DFT results

r2SCAN predicts that In substituting for Pb (site 2 of 2) in LiIrPb2O6 (space group R3) (1 in 8) has an energy of substitution of -1.22 eV.
PET-OMat-S (machine-learned potential) predicts that a substitutional P impurity at the S site (site 3 of 5) in Zr₂Sn₃S₅Se₅ (space group P3m1) (1 in every 15 substituted) (remark: doubtful: it includes the strain energy of another functional's geometry) has an energy of substitution of 2.44 eV.
HSE06 gives a substitutional Ca impurity at the K site (site 1 of 2) in K₂BaSnI₆ (space group R3) (1 in every 6 substituted) (remark: doubtful: it includes the strain energy of another functional's geometry) an energy of substitution of 0.24 eV.
optB86b-vdW gives a substitutional As impurity at the Se site (site 3 of 4) in Hf₂ZrSnSe₈ (space group P2/m) (1 in every 16 substituted) (remark: doubtful: it includes the strain energy of another functional's geometry) an energy of substitution of 1.50 eV.
SevenNet-l3i5 (machine-learned potential) predicts that a substitutional Pb impurity at the In site in InAl₅Sb₆ (space group P3m1) (1 in every 4 substituted) has an energy of substitution of 0.44 eV.
r2SCAN gives a substitutional Pd impurity at the Pt site (site 2 of 2) in NbPt₃ (space group Pmmn) (1 in every 24 substituted) an energy of substitution of 0.27 eV.
PET-OMat-S (machine-learned potential) gives S substituting for P in chalcopyrite MgSiP2 (space group I-42d) (1 in 20) an energy of substitution of -0.29 eV.
HSE06 predicts that a substitutional Ga impurity at the Al site (site 2 of 7) in ordered In₀.₁₂₅Al₀.₈₇₅As (space group R3m) (1 in every 21 substituted) (remark: doubtful: it includes the strain energy of another functional's geometry) has an energy of substitution of 0.36 eV.